DFT results

[HSE06 hybrid DFT] rhombohedral Sc4Pd2AuIn [R-3m], cobalt replacing palladium, 1 out of 8: substitution energy E_sub = 0.9 eV
[PET-OMat-S (machine-learned potential)] trigonal MgCdZnSe3 [P3m1], phosphorus replacing selenium (next to 1 Cd and 3 Mg), 1 out of 12: substitution energy E_sub = 2.3 eV
[r2SCAN meta-GGA] cubic Co2FeSi [Fm-3m], germanium replacing cobalt, 1 out of 16: substitution energy E_sub = 3.6 eV
[rVV10] epsilon-indium monoselenide, copper replacing indium (site 2 of 2), 1 out of 16 (remark: doubtful): substitution energy E_sub = 1.3 eV
[DFT (PBEsol)] monoclinic InGa3N2As2 [Pm], selenium replacing arsenic (next to 3 Ga and 1 In), 1 out of 8: substitution energy E_sub = -0.6 eV
[DFT (PBEsol)] tetragonal Ni2AuIn [P4/mmm], silver replacing gold, 1 out of 8: substitution energy E_sub = 0.5 eV
[SOGGA11] rhombohedral WMo5Co7 [R3m], tantalum replacing tungsten, 1 out of 4 (remark: doubtful: it includes the strain energy of another functional's geometry): substitution energy E_sub = -0.7 eV
[PET-OMat-S+D3(BJ) (machine-learned potential)] Cd3HgS4 [P-4m2], P substituting for S (next to 4 Cd), 1 in 16: substitution energy E_sub = 2.3 eV
[HSE06 hybrid DFT] trigonal Ga2AlN3 [P31m], indium replacing gallium (site 1 of 2), 1 out of 12 (remark: doubtful: it includes the strain energy of another functional's geometry): substitution energy E_sub = 1.8 eV
[r2SCAN meta-GGA] monoclinic KNa2PO3S [Cm], antimony replacing sulfur, 1 out of 4: substitution energy E_sub = 3.8 eV
[r2SCAN+rVV10] CaIrFeGe2 [I-4m2], Zn substituting for Fe, 1 in 5: substitution energy E_sub = 0.0 eV
[r2SCAN meta-GGA] tetragonal Cu2CdGeTe4 [I-42m], tin replacing tellurium, 1 out of 16 (remark: doubtful): substitution energy E_sub = 1.4 eV
[optPBE-vdW] orthorhombic V3GaC [Cmcm], boron replacing carbon, 1 out of 6 (remark: doubtful: it includes the strain energy of another functional's geometry): substitution energy E_sub = 0.9 eV
[r2SCAN meta-GGA] tetragonal Ba2AuSb [P4/mmm], strontium replacing barium, 1 out of 16: substitution energy E_sub = 0.1 eV
[r2SCAN meta-GGA] monoclinic CoPdAs6 [C2/m], phosphorus replacing arsenic (site 3 of 4), 1 out of 24: substitution energy E_sub = 0.0 eV
[vdW-DF3-opt1] L12 Pt3In [Pm-3m], Ti substituting for In, 1 in 8 (remark: doubtful: it includes the strain energy of another functional's geometry): substitution energy E_sub = -2.5 eV